Simulation summary

r2SCAN meta-GGA predicts that Gd1 Na2 O4 Y1 (I-4m2, tetragonal) has a volume of 13.8 Å³ per atom.
r2SCAN meta-GGA gives K1 O8 Ru4 (I4/m, tetragonal) a reflectance at 450 nm of 18 %, a reflectance at 550 nm of 21 %, a reflectance at 633 nm of 31 % and a reflectance at 650 nm of 33 %.
r2SCAN meta-GGA predicts that Y2Al2Sn (P4/mbm) has a density of states at the Fermi level of 0.32 per eV per atom.
r2SCAN+U+rVV10 predicts that Ag2 Cl8 Ni1 Pb1 (P2/m, monoclinic) has an unsigned on-site spin magnetic moment (Ag, w/ SOC) of 0.24 μB and an unsigned on-site spin magnetic moment (Ni, w/ SOC) of 1.65 μB.